Relaxed structures from a DFT study of these cases:
- H2 adsorbed on a full inhibitor layer of butanal (bound by butanal → C4H7O* + ½ H2; 5.6 per nm²) on bare TiN(100)
- the reaction C4H7O* + H2 → butanal + H* at a full inhibitor layer of butanal (bound by butanal → C4H7O* + ½ H2; 5.6 per nm²) on bare TiN(100)

They can include metastable forms and reference structures, such as a clean host or a free molecule. Learned potentials proposed many of the starting structures, and made any amorphous part.

A slab (C40H70N80O10Ti80), relaxed in r2SCAN+rVV10 with the first 80 atoms held:
280
Lattice="13.3585 0 0 0 13.3585 0 0 0 30" pbc="T T F"
N 0 0 6
N 6.679 0 6
Ti 4.676 0.668 6
Ti 11.355 0.668 6
N 2.672 1.336 6
N 9.351 1.336 6
Ti 0.668 2.004 6
Ti 7.347 2.004 6
N 5.343 2.672 6
N 12.023 2.672 6
Ti 3.34 3.34 6
Ti 10.019 3.34 6
N 1.336 4.008 6
N 8.015 4.008 6
Ti 6.011 4.676 6
Ti 12.691 4.676 6
N 4.008 5.343 6
N 10.687 5.343 6
Ti 2.004 6.011 6
Ti 8.683 6.011 6
N 0 6.679 6
N 6.679 6.679 6
Ti 4.676 7.347 6
Ti 11.355 7.347 6
N 2.672 8.015 6
N 9.351 8.015 6
Ti 0.668 8.683 6
Ti 7.347 8.683 6
N 5.343 9.351 6
N 12.023 9.351 6
Ti 3.34 10.019 6
Ti 10.019 10.019 6
N 1.336 10.687 6
N 8.015 10.687 6
Ti 6.011 11.355 6
Ti 12.691 11.355 6
N 4.008 12.023 6
N 10.687 12.023 6
Ti 2.004 12.691 6
Ti 8.683 12.691 6
Ti 0 0 8.112
Ti 6.679 0 8.112
N 4.676 0.668 8.112
N 11.355 0.668 8.112
Ti 2.672 1.336 8.112
Ti 9.351 1.336 8.112
N 0.668 2.004 8.112
N 7.347 2.004 8.112
Ti 5.343 2.672 8.112
Ti 12.023 2.672 8.112
N 3.34 3.34 8.112
N 10.019 3.34 8.112
Ti 1.336 4.008 8.112
Ti 8.015 4.008 8.112
N 6.011 4.676 8.112
N 12.691 4.676 8.112
Ti 4.008 5.343 8.112
Ti 10.687 5.343 8.112
N 2.004 6.011 8.112
N 8.683 6.011 8.112
Ti 0 6.679 8.112
Ti 6.679 6.679 8.112
N 4.676 7.347 8.112
N 11.355 7.347 8.112
Ti 2.672 8.015 8.112
Ti 9.351 8.015 8.112
N 0.668 8.683 8.112
N 7.347 8.683 8.112
Ti 5.343 9.351 8.112
Ti 12.023 9.351 8.112
N 3.34 10.019 8.112
N 10.019 10.019 8.112
Ti 1.336 10.687 8.112
Ti 8.015 10.687 8.112
N 6.011 11.355 8.112
N 12.691 11.355 8.112
Ti 4.008 12.023 8.112
Ti 10.687 12.023 8.112
N 2.004 12.691 8.112
N 8.683 12.691 8.112
N 6.679 -0.001 10.23
Ti 4.666 0.65 10.218
Ti 11.37 0.657 10.222
N 2.673 1.341 10.228
N 9.354 1.331 10.24
Ti 0.667 1.985 10.22
Ti 7.35 2.026 10.209
N 5.338 2.667 10.24
N 12.021 2.676 10.225
Ti 3.345 3.364 10.212
Ti 10.003 3.352 10.208
N 1.327 4.006 10.25
Ti 6.016 4.671 10.234
Ti 12.678 4.708 10.209
Ti 2.012 6.014 10.241
Ti 8.706 6.005 10.229
Ti 4.67 7.343 10.234
Ti 11.356 7.355 10.229
Ti 0.644 8.669 10.23
Ti 7.352 8.709 10.232
Ti 3.37 10.032 10.228
Ti 10.032 9.999 10.228
N 1.339 10.677 10.24
Ti 6.005 11.333 10.214
Ti 12.689 11.361 10.231
N 10.685 12.017 10.235
Ti 1.993 12.689 10.223
Ti 8.679 12.671 10.217
N 8.012 4.013 10.264
N 4.011 5.347 10.267
N 10.688 5.349 10.261
N 0.003 6.683 10.273
N 6.689 6.684 10.265
N 2.669 8.024 10.266
N 9.35 8.012 10.273
N 5.347 9.342 10.268
N 12.025 9.352 10.274
N 8.021 10.688 10.268
N 4.007 12.025 10.264
N 0.001 13.355 10.267
Ti 6.673 0.005 12.2
Ti 2.663 1.332 12.206
Ti 12.033 2.649 12.196
N 12.677 4.65 12.242
Ti 1.332 10.701 12.218
Ti 10.697 12.042 12.219
N 4.675 0.68 12.317
N 11.352 0.672 12.348
Ti 9.335 1.334 12.294
N 0.667 2.003 12.331
N 7.325 1.981 12.284
Ti 5.341 2.674 12.299
N 3.309 3.32 12.282
N 10.043 3.328 12.261
Ti 1.33 4.015 12.3
N 6.041 4.674 12.322
N 2.028 6.013 12.328
N 8.68 5.984 12.287
Ti 6.675 6.67 12.289
N 4.68 7.323 12.314
N 11.358 7.351 12.316
Ti 2.687 8.01 12.322
N 0.674 8.695 12.347
N 7.334 8.699 12.29
N 3.33 10.044 12.287
N 10.027 10.035 12.306
N 6.012 11.372 12.303
N 12.696 11.366 12.322
N 2.002 12.694 12.32
N 8.686 12.707 12.313
Ti 8.017 3.992 12.434
Ti 4.003 5.328 12.439
Ti 13.342 6.69 12.438
Ti 10.692 5.314 12.545
Ti 9.378 8.021 12.464
Ti 5.36 9.361 12.453
Ti 8.018 10.712 12.538
Ti 4.01 12.048 12.541
Ti 0.006 0.012 12.601
Ti 12.034 9.361 12.594
O 8.216 3.592 14.346
O 4.148 4.959 14.344
O 0.083 6.315 14.313
O 9.093 7.928 14.303
O 5.09 9.235 14.333
O 0.029 0.021 14.424
O 10.729 5.239 14.362
O 11.961 9.372 14.412
O 7.97 10.821 14.367
O 3.982 12.156 14.382
H 7.883 0.947 14.701
H 3.74 2.316 14.702
C 9.091 2.682 14.701
H 12.91 3.726 14.738
C 8.892 1.333 14.791
C 4.98 4.029 14.77
C 0.866 5.371 14.781
C 4.74 2.694 14.89
H 10.089 3.064 14.934
C 0.572 4.051 14.928
H 3.47 7.098 14.864
C 7.936 7.805 14.939
C 3.89 9.178 14.869
C 3.083 8.1 15.039
H 9.855 12.796 15.036
H 5.97 4.379 15.071
H 1.864 5.693 15.091
H 7.817 5.698 15.088
H 7.464 8.746 15.21
H 3.506 10.136 15.212
H 10.904 0.822 15.293
C 7.328 6.65 15.284
H 5.679 0.825 15.371
H 1.504 2.169 15.389
H 0.967 7.891 15.436
H 6.624 11.943 15.437
C 9.893 0.447 15.468
C 7.447 11.226 15.52
C 3.42 12.483 15.544
H 2.534 13.12 15.477
C 10.633 5.577 15.644
C 11.398 9.565 15.603
H 6.641 2.265 15.733
H 2.47 3.597 15.744
H 10.77 10.458 15.672
C 13.206 13.325 15.744
C 5.632 1.853 15.751
C 1.458 3.193 15.78
H 5.277 6.251 15.849
H 10.208 6.565 15.816
C 1.868 8.275 15.913
H 0.008 11.259 15.92
H 1.698 9.349 16.058
H 13.051 0.937 16.215
C 6.187 6.692 16.259
H 11.446 3.815 16.442
H 5.942 7.737 16.468
H 12.181 7.862 16.521
C 13.206 12.192 16.453
C 11.565 8.75 16.65
C 11.015 4.789 16.658
H 8.664 10.026 16.701
C 7.87 10.769 16.706
H 4.733 11.371 16.718
C 3.868 12.03 16.724
C 9.614 0.359 16.969
H 8.567 0.112 17.147
H 4.084 1.502 17.237
C 5.123 1.833 17.194
C 1 3.169 17.24
H 2.25 6.534 17.164
H 13.341 2.789 17.346
C 2.059 7.605 17.275
H 9.817 1.321 17.446
H 6.812 4.924 17.359
H 10.225 12.948 17.445
H 5.178 2.837 17.623
C 6.555 5.969 17.556
H 1.013 4.181 17.652
H 5.717 1.157 17.814
H 1.659 2.541 17.845
H 2.914 8.034 17.803
H 1.171 7.724 17.902
H 6.555 11.946 17.899
C 12.941 12.099 17.92
H 2.325 12.916 17.875
H 7.426 6.433 18.027
C 10.898 8.961 17.97
H 10.481 9.973 18.017
C 7.3 11.153 18.027
C 3.23 12.323 18.038
C 10.875 5.159 18.095
H 10.035 8.284 18.063
H 12.002 11.549 18.064
H 10.379 6.13 18.173
H 5.854 9.537 18.164
H 2.24 10.397 18.23
H 12.094 0.712 18.298
H 5.728 5.986 18.269
H 0.343 11.457 18.374
H 9.1 3.971 18.479
H 11.869 5.279 18.549
H 0.463 0.599 18.619
C 12.878 0.056 18.682
C 6.681 9.952 18.746
H 8.089 11.574 18.664
H 3.898 12.937 18.656
C 2.9 11.044 18.811
H 10.613 3.146 18.864
C 10.1 4.111 18.894
H 7.42 9.157 18.871
H 3.808 10.478 19.024
H 12.213 7.696 19.14
H 12.689 9.393 19.122
C 11.831 8.719 19.155
H 6.307 10.225 19.735
H 12.666 13.233 19.737
H 2.414 11.269 19.763
H 10.001 4.402 19.942
H 11.314 8.87 20.105

A slab (C40H72N80O10Ti80), relaxed in r2SCAN+rVV10 with the first 80 atoms held:
282
Lattice="13.3585 0 0 0 13.3585 0 0 0 30" pbc="T T F"
N 0 0 6
N 6.679 0 6
Ti 4.676 0.668 6
Ti 11.355 0.668 6
N 2.672 1.336 6
N 9.351 1.336 6
Ti 0.668 2.004 6
Ti 7.347 2.004 6
N 5.343 2.672 6
N 12.023 2.672 6
Ti 3.34 3.34 6
Ti 10.019 3.34 6
N 1.336 4.008 6
N 8.015 4.008 6
Ti 6.011 4.676 6
Ti 12.691 4.676 6
N 4.008 5.343 6
N 10.687 5.343 6
Ti 2.004 6.011 6
Ti 8.683 6.011 6
N 0 6.679 6
N 6.679 6.679 6
Ti 4.676 7.347 6
Ti 11.355 7.347 6
N 2.672 8.015 6
N 9.351 8.015 6
Ti 0.668 8.683 6
Ti 7.347 8.683 6
N 5.343 9.351 6
N 12.023 9.351 6
Ti 3.34 10.019 6
Ti 10.019 10.019 6
N 1.336 10.687 6
N 8.015 10.687 6
Ti 6.011 11.355 6
Ti 12.691 11.355 6
N 4.008 12.023 6
N 10.687 12.023 6
Ti 2.004 12.691 6
Ti 8.683 12.691 6
Ti 0 0 8.112
Ti 6.679 0 8.112
N 4.676 0.668 8.112
N 11.355 0.668 8.112
Ti 2.672 1.336 8.112
Ti 9.351 1.336 8.112
N 0.668 2.004 8.112
N 7.347 2.004 8.112
Ti 5.343 2.672 8.112
Ti 12.023 2.672 8.112
N 3.34 3.34 8.112
N 10.019 3.34 8.112
Ti 1.336 4.008 8.112
Ti 8.015 4.008 8.112
N 6.011 4.676 8.112
N 12.691 4.676 8.112
Ti 4.008 5.343 8.112
Ti 10.687 5.343 8.112
N 2.004 6.011 8.112
N 8.683 6.011 8.112
Ti 0 6.679 8.112
Ti 6.679 6.679 8.112
N 4.676 7.347 8.112
N 11.355 7.347 8.112
Ti 2.672 8.015 8.112
Ti 9.351 8.015 8.112
N 0.668 8.683 8.112
N 7.347 8.683 8.112
Ti 5.343 9.351 8.112
Ti 12.023 9.351 8.112
N 3.34 10.019 8.112
N 10.019 10.019 8.112
Ti 1.336 10.687 8.112
Ti 8.015 10.687 8.112
N 6.011 11.355 8.112
N 12.691 11.355 8.112
Ti 4.008 12.023 8.112
Ti 10.687 12.023 8.112
N 2.004 12.691 8.112
N 8.683 12.691 8.112
Ti 4.662 0.649 10.221
Ti 11.368 0.661 10.218
N 2.674 1.342 10.236
N 9.354 1.333 10.244
Ti 0.672 1.988 10.223
Ti 7.355 2.027 10.208
N 5.338 2.663 10.22
N 12.021 2.678 10.228
Ti 3.345 3.369 10.228
Ti 9.999 3.354 10.21
Ti 6.005 4.664 10.231
Ti 12.684 4.713 10.213
Ti 2.019 6.002 10.241
Ti 8.714 6.009 10.223
N 6.688 6.683 10.245
Ti 4.665 7.341 10.228
Ti 11.349 7.357 10.235
Ti 0.639 8.667 10.227
Ti 7.36 8.715 10.225
Ti 3.373 10.03 10.217
Ti 10.029 9.99 10.236
N 1.339 10.676 10.241
Ti 6.01 11.328 10.209
Ti 12.686 11.361 10.23
N 10.683 12.015 10.238
Ti 1.987 12.691 10.225
Ti 8.68 12.671 10.22
N 6.678 13.356 10.229
N 1.328 4.005 10.252
N 8.009 4.017 10.266
N 4.012 5.344 10.269
N 10.689 5.35 10.263
N 0.004 6.684 10.276
N 2.666 8.023 10.257
N 9.35 8.012 10.277
N 5.35 9.34 10.266
N 12.023 9.352 10.274
N 8.023 10.688 10.269
N 4.006 12.023 10.255
N -0.001 13.357 10.266
Ti 2.66 1.328 12.222
Ti 5.344 2.663 12.248
Ti 12.034 2.652 12.198
N 12.684 4.659 12.242
Ti 6.667 6.67 12.217
Ti 1.331 10.699 12.219
Ti 10.692 12.046 12.22
Ti 6.676 13.357 12.196
N 4.675 0.673 12.311
N 11.346 0.677 12.334
Ti 9.325 1.345 12.304
N 0.664 2.003 12.333
N 7.331 1.98 12.278
N 3.322 3.322 12.346
N 10.037 3.336 12.27
Ti 1.338 4.016 12.315
N 6.026 4.67 12.336
N 2.039 6.013 12.314
N 8.666 5.991 12.296
N 4.686 7.333 12.306
N 11.36 7.351 12.32
Ti 2.695 8.016 12.283
N 0.674 8.693 12.34
N 7.338 8.682 12.312
N 3.331 10.026 12.29
N 10.024 10.035 12.318
N 6.018 11.367 12.286
N 12.693 11.366 12.318
N 1.998 12.69 12.322
N 8.685 12.712 12.32
Ti 8.006 4.011 12.454
Ti 4.018 5.323 12.536
Ti 10.701 5.316 12.528
Ti 13.348 6.697 12.451
Ti 9.349 8.009 12.548
Ti 5.358 9.355 12.483
Ti 8.023 10.713 12.538
Ti 4.016 12.017 12.484
Ti 13.35 0.009 12.587
Ti 12.032 9.361 12.591
H 5.211 2.077 14.313
O 10.79 5.262 14.348
O 0.166 6.353 14.323
O 5.13 9.345 14.345
O 4.021 12.149 14.337
O 13.305 0.01 14.413
O 8.153 3.639 14.359
O 4.187 5.243 14.406
O 9.109 7.919 14.362
O 11.986 9.403 14.412
O 7.965 10.863 14.371
H 5.471 2.776 14.477
C 9.066 2.769 14.723
H 12.887 3.801 14.687
H 3.416 7.322 14.669
H 7.918 0.997 14.823
C 0.918 5.373 14.771
H 2.579 0.128 14.921
C 8.92 1.419 14.854
H 10.055 3.197 14.912
C 0.569 4.059 14.872
H 6.166 5.482 14.939
H 7.378 8.794 15.008
H 10.989 0.958 15.142
H 1.923 5.656 15.097
C 3.161 8.269 15.147
C 4.053 9.284 15.104
H 9.936 12.915 15.129
C 8.109 8.026 15.247
H 6.794 12.32 15.225
C 3.51 12.992 15.225
C 5.2 5.081 15.262
H 1.292 2.1 15.361
H 1.035 11.216 15.362
C 7.465 11.48 15.439
C 10.013 0.594 15.479
H 10.645 10.53 15.48
C 10.901 5.744 15.581
H 1.099 7.972 15.632
C 11.386 9.728 15.556
C 1.381 3.129 15.725
H 2.439 3.403 15.658
H 10.793 6.825 15.655
H 3.894 10.169 15.727
C 0.04 13.013 15.695
C 2.022 8.298 16.119
C 0.633 11.893 16.116
H 12.969 0.375 16.391
C 5.121 4.449 16.441
C 7.968 7.298 16.362
H 1.858 9.332 16.432
C 4.031 13.215 16.438
H 11.229 3.907 16.539
H 6.726 2.195 16.648
H 8.686 6.517 16.599
C 11.115 4.981 16.661
H 12.344 8.298 16.736
C 11.62 9.111 16.72
C 7.728 11.113 16.7
H 4.936 12.685 16.716
H 4.163 4.05 16.768
H 7.191 4.674 16.836
H 8.35 10.235 16.852
C 9.948 0.612 17.005
H 2.541 6.414 17.094
H 6.386 8.517 17.087
H 2.32 0.809 17.219
C 0.904 3.213 17.18
H 6.045 6.807 17.169
H 3.758 1.802 17.287
H 13.224 2.884 17.269
C 6.316 4.224 17.313
C 6.84 7.547 17.315
H 8.95 0.347 17.352
C 3.393 0.776 17.426
H 10.175 1.613 17.383
C 2.285 7.443 17.362
H 10.659 13.264 17.44
H 0.948 4.248 17.527
C 0.842 11.506 17.539
C 6.593 2.744 17.583
H 6.775 12.783 17.622
H 0.465 10.485 17.675
H 1.925 11.437 17.715
H 1.51 2.601 17.849
H 3.128 7.844 17.931
H 10.461 10.432 17.926
C 7.19 11.81 17.908
H 10.872 6.572 18.042
H 1.408 7.416 18.016
H 9.992 8.751 18.032
C 10.866 9.415 17.976
H 5.28 10.775 18.032
H 5.771 2.281 18.133
C 11.168 5.518 18.052
H 7.503 2.621 18.175
H 6.18 4.733 18.276
H 12.196 5.486 18.439
H 0.562 0.09 18.487
H 12.479 12.428 18.48
H 9.233 4.727 18.641
H 8.018 12.029 18.594
C 0.209 12.419 18.578
C 6.142 10.993 18.667
C 7.29 7.495 18.773
C 3.635 0.369 18.876
C 10.265 4.728 19
H 7.753 6.532 19.001
H 8.028 8.27 18.994
H 6.56 10.042 18.996
H 4.702 0.375 19.108
H 10.591 3.687 19.065
H 3.263 12.721 19.073
H 12.099 8.224 19.304
C 11.684 9.233 19.252
H 12.517 9.935 19.3
H 6.446 7.628 19.454
H 5.79 11.531 19.55
H 3.139 1.055 19.566
H 0.449 12.077 19.586
H 10.277 5.147 20.008
H 11.066 9.386 20.138

A slab (C40H72N80O10Ti80), relaxed in r2SCAN+rVV10 with the first 80 atoms held:
282
Lattice="13.3585 0 0 0 13.3585 0 0 0 30" pbc="T T F"
N 0 0 6
N 6.679 0 6
Ti 4.676 0.668 6
Ti 11.355 0.668 6
N 2.672 1.336 6
N 9.351 1.336 6
Ti 0.668 2.004 6
Ti 7.347 2.004 6
N 5.343 2.672 6
N 12.023 2.672 6
Ti 3.34 3.34 6
Ti 10.019 3.34 6
N 1.336 4.008 6
N 8.015 4.008 6
Ti 6.011 4.676 6
Ti 12.691 4.676 6
N 4.008 5.343 6
N 10.687 5.343 6
Ti 2.004 6.011 6
Ti 8.683 6.011 6
N 0 6.679 6
N 6.679 6.679 6
Ti 4.676 7.347 6
Ti 11.355 7.347 6
N 2.672 8.015 6
N 9.351 8.015 6
Ti 0.668 8.683 6
Ti 7.347 8.683 6
N 5.343 9.351 6
N 12.023 9.351 6
Ti 3.34 10.019 6
Ti 10.019 10.019 6
N 1.336 10.687 6
N 8.015 10.687 6
Ti 6.011 11.355 6
Ti 12.691 11.355 6
N 4.008 12.023 6
N 10.687 12.023 6
Ti 2.004 12.691 6
Ti 8.683 12.691 6
Ti 0 0 8.112
Ti 6.679 0 8.112
N 4.676 0.668 8.112
N 11.355 0.668 8.112
Ti 2.672 1.336 8.112
Ti 9.351 1.336 8.112
N 0.668 2.004 8.112
N 7.347 2.004 8.112
Ti 5.343 2.672 8.112
Ti 12.023 2.672 8.112
N 3.34 3.34 8.112
N 10.019 3.34 8.112
Ti 1.336 4.008 8.112
Ti 8.015 4.008 8.112
N 6.011 4.676 8.112
N 12.691 4.676 8.112
Ti 4.008 5.343 8.112
Ti 10.687 5.343 8.112
N 2.004 6.011 8.112
N 8.683 6.011 8.112
Ti 0 6.679 8.112
Ti 6.679 6.679 8.112
N 4.676 7.347 8.112
N 11.355 7.347 8.112
Ti 2.672 8.015 8.112
Ti 9.351 8.015 8.112
N 0.668 8.683 8.112
N 7.347 8.683 8.112
Ti 5.343 9.351 8.112
Ti 12.023 9.351 8.112
N 3.34 10.019 8.112
N 10.019 10.019 8.112
Ti 1.336 10.687 8.112
Ti 8.015 10.687 8.112
N 6.011 11.355 8.112
N 12.691 11.355 8.112
Ti 4.008 12.023 8.112
Ti 10.687 12.023 8.112
N 2.004 12.691 8.112
N 8.683 12.691 8.112
Ti 11.362 0.646 10.236
Ti 4.666 0.652 10.215
N 2.673 1.341 10.226
Ti 0.666 1.988 10.217
Ti 7.351 2.022 10.211
N 5.339 2.667 10.241
N 12.02 2.673 10.228
Ti 3.347 3.364 10.211
Ti 10.006 3.353 10.21
N 1.327 4.007 10.249
Ti 6.015 4.672 10.229
Ti 12.677 4.711 10.209
Ti 2.011 6.014 10.24
Ti 8.707 6.005 10.225
Ti 4.668 7.345 10.232
Ti 11.353 7.353 10.23
Ti 0.645 8.668 10.229
Ti 7.354 8.71 10.23
Ti 3.374 10.029 10.225
Ti 10.034 10.009 10.241
N 1.337 10.677 10.24
Ti 6.006 11.337 10.216
Ti 12.675 11.363 10.24
N 10.684 12.015 10.215
Ti 1.997 12.687 10.22
Ti 8.695 12.668 10.233
N 6.683 13.356 10.233
N 9.354 1.332 10.255
N 8.012 4.012 10.257
N 4.01 5.348 10.264
N 10.687 5.348 10.261
N 0.002 6.684 10.273
N 6.688 6.685 10.263
N 2.668 8.024 10.265
N 9.35 8.014 10.271
N 5.35 9.344 10.268
N 12.024 9.35 10.276
N 8.021 10.689 10.272
N 4.009 12.025 10.262
N 0.002 13.355 10.269
Ti 6.673 0.004 12.204
Ti 2.669 1.336 12.204
Ti 12.029 2.649 12.2
N 12.678 4.65 12.244
Ti 1.329 10.697 12.217
Ti 10.708 12.044 12.247
N 4.677 0.682 12.318
Ti 9.333 1.338 12.312
N 0.67 2.008 12.327
N 7.325 1.983 12.284
Ti 5.34 2.673 12.298
N 3.31 3.323 12.281
N 10.04 3.325 12.273
Ti 1.33 4.012 12.297
N 6.035 4.676 12.314
N 2.028 6.013 12.323
N 8.678 5.987 12.281
Ti 6.673 6.675 12.279
N 4.68 7.324 12.31
N 11.358 7.345 12.316
Ti 2.69 8.014 12.319
N 0.674 8.693 12.346
N 7.336 8.696 12.295
N 3.332 10.041 12.287
N 10.024 10.022 12.303
N 6.014 11.373 12.312
N 12.708 11.355 12.319
N 2.006 12.694 12.314
N 8.68 12.713 12.322
N 11.352 0.681 12.354
Ti 8.009 4.003 12.419
Ti 4.003 5.33 12.435
Ti 13.345 6.686 12.443
Ti 9.373 8.016 12.469
Ti 5.362 9.359 12.453
Ti 8.017 10.707 12.536
Ti 4.007 12.045 12.531
Ti 0.018 0.02 12.559
Ti 10.692 5.311 12.553
Ti 12.034 9.348 12.594
O 8.158 3.671 14.315
O 4.147 4.984 14.337
O 0.095 6.317 14.315
O 9.111 7.933 14.307
O 5.119 9.239 14.335
H 10.367 11.813 14.281
H 11.087 12.058 14.32
O 0.023 0.04 14.392
O 10.729 5.24 14.369
O 11.952 9.327 14.419
O 7.97 10.828 14.384
O 3.927 12.159 14.38
H 7.703 1.067 14.687
H 3.685 2.359 14.683
H 12.905 3.737 14.745
C 8.958 2.754 14.803
C 4.953 4.045 14.793
C 0.872 5.371 14.794
H 3.443 7.132 14.794
C 8.697 1.423 14.932
C 4.684 2.716 14.913
C 0.567 4.055 14.947
C 3.937 9.192 14.906
H 7.79 5.717 15.041
C 7.978 7.821 14.99
C 3.091 8.136 15.021
H 5.936 4.384 15.125
H 1.869 5.691 15.11
H 9.918 3.127 15.166
H 2.282 13.114 15.167
C 7.34 6.673 15.297
H 7.558 8.766 15.327
H 3.603 10.141 15.323
H 6.389 11.815 15.254
H 1.478 2.165 15.423
H 0.99 7.898 15.435
C 3.174 12.533 15.418
H 5.56 0.838 15.491
C 7.291 11.228 15.459
C 10.714 5.604 15.649
C 11.341 9.435 15.596
H 10.531 10.166 15.624
C 12.949 0.093 15.65
H 9.444 12.914 15.679
C 5.496 1.873 15.848
C 1.435 3.191 15.811
H 2.452 3.586 15.787
H 10.377 6.625 15.821
C 9.463 0.614 15.935
H 6.51 2.271 15.907
H 5.289 6.3 15.861
C 1.883 8.312 15.902
H 12.92 11.396 15.945
H 10.511 0.924 15.95
H 12.793 1.103 16.031
H 1.691 9.386 16.018
C 6.209 6.707 16.283
H 11.429 3.794 16.429
C 12.722 12.365 16.395
H 5.987 7.749 16.528
H 12.42 7.964 16.624
C 11.084 4.8 16.655
C 11.647 8.726 16.688
C 7.649 10.904 16.709
C 3.454 12.186 16.681
H 8.522 10.269 16.839
H 4.337 11.575 16.853
H 3.824 1.578 17.203
C 4.868 1.889 17.244
H 2.315 6.615 17.197
H 7.78 0.519 17.296
C 8.837 0.789 17.321
C 0.962 3.172 17.267
H 6.81 4.895 17.33
C 2.094 7.684 17.28
H 13.288 2.83 17.358
H 8.911 1.829 17.647
C 6.566 5.938 17.557
H 1.786 13.164 17.555
H 4.907 2.898 17.661
H 1.009 4.18 17.687
H 11.104 12.019 17.711
H 6.175 12.082 17.694
H 2.94 8.152 17.791
H 5.385 9.705 17.831
C 12.145 12.369 17.774
H 5.392 1.212 17.924
H 1.589 2.514 17.874
H 1.208 7.796 17.911
H 1.45 10.708 17.938
C 6.88 11.279 17.931
C 2.624 12.535 17.868
H 11.628 1.117 17.987
H 7.442 6.376 18.042
C 10.924 8.903 17.986
H 10.434 9.882 18.002
H 9.325 0.155 18.065
C 11.063 5.193 18.092
H 10.111 8.168 18.075
H 10.671 6.208 18.184
H 5.737 5.943 18.269
H 12.657 11.608 18.37
C 12.185 0.34 18.514
H 12.089 5.219 18.484
C 6.13 10.087 18.534
H 13.212 0.691 18.636
H 9.196 4.223 18.622
C 2.103 11.29 18.591
H 3.219 13.124 18.577
H 7.562 11.687 18.687
H 6.818 9.267 18.755
H 10.624 3.219 18.887
H 2.931 10.642 18.891
C 10.237 4.238 18.954
H 12.29 7.766 19.227
C 11.843 8.763 19.197
H 12.661 9.485 19.155
H 11.742 0.24 19.506
H 5.622 10.364 19.461
H 1.544 11.559 19.49
H 10.257 4.534 20.005
H 11.299 8.915 20.131
